Compound & Space group & System & Method & Remark & Result \\
\hline
Sr3Ca5N4F4 & Cm & - & HSE06 & - & computed E_gap 2.69 eV \\
Br1 H1 I1 Y1 & No. 186 & at 1 GPa & DD-PBE0 & - & computed smallest direct gap 4.590 eV \\
Au2 Si1 Te3 & No. 36 & - & LAK & doubtful: it includes the strain energy of another functional's geometry & ΔHf -0.10 eV per atom \\
intermetallic Rh10ZnCd & No. 139 & - & r2SCAN+D3(BJ)-ATM & - & ΔHf -0.03 eV per atom \\
Cu2 Ge1 La2 Sn1 & No. 156 & on the lattice of Y2Cu2GeSn & WC & - & density of states within about 0.2 eV of the Fermi energy 0.181 states/eV per atom \\
TiPtPd & P4/nmm & - & PBEsol & - & ΔHf -0.75 eV per atom \\
Cl1 I1 Mg4 N2 & No. 166 & - & r2SCAN & - & V/N 15.7 Å^3/atom \\
MgCdS2 & I-42d & - & PBEsol & - & V/N 23.6 Å^3/atom \\